First-principles data

We ran HSE06+rVV10 on r2SCAN+rVV10 geometries on lone potassium atom on a free-standing one-layer 1H-MoS2 membrane with one missing S atom in the top face (remark: not checked against measurements) and found that its Eb(top→bottom) through the sheet, referenced to the landing site is 9.68 eV and its permeation barrier through the sheet from the lower side, relative to the adsorption site where the atom lands is 9.37 eV. We ran rev-vdW-DF2 on r2SCAN+rVV10 geometries on one Cr atom on a free-standing 1H-MoSe2 sheet missing one complete MoSe_6 trigonal prism (remark: not checked against measurements; the empty opening is metastable; a trap on the path costs more to leave; assumes that the spin changes freely; leaving the opening costs more) and found that its cross-layer diffusion barrier starting at the landing site is 0.10 eV. When lone silver atom on a free-standing one-layer 1H-MoSe2 membrane with one missing Se atom in the top face is calculated with HSE06+rVV10 on r2SCAN+rVV10 geometries (remark: not checked against measurements), the Eb(top→bottom) through the sheet, referenced to the landing site is 4.69 eV and the permeation barrier through the sheet from the lower side, relative to the adsorption site where the atom lands is 3.04 eV. We ran r2SCAN+rVV10 on 1T-TiS2 monolayer, free-standing, with one top-side S point vacancy and one Rh atom (remark: not checked against measurements; a trap on the path costs more to leave) and found that its Eb(top→bottom) through the sheet, referenced to the landing site is 0.77 eV and its permeation barrier through the sheet from the lower side, relative to the adsorption site where the atom lands is 1.39 eV.